compound & symmetry & theory & remark & average electron effective mass [m0] \\
\hline
orthorhombic Sc3InBN5 & #44 & r²SCAN & - & 1.56 \\
Bi7AsS12 & Pm & r2SCAN+D3(BJ) & - & 0.66 \\
rhombohedral RbKPtH2 & #160 & EV93 & - & 0.75 \\
monoclinic Nb2S5 & #15 & vdW-DF2 & - & 0.24 \\
orthorhombic InPO4 & #20 & GGA-PBEsol & - & 0.55 \\
monoclinic Li2LaYSe4 & #10 & r²SCAN & doubtful & 0.49 \\
cubic MgTiRhGa & #216 & mTASK & - & 1.77 \\
Rb2ZnO2 & I4/mmm & DFT-LDA & - & 0.53 \\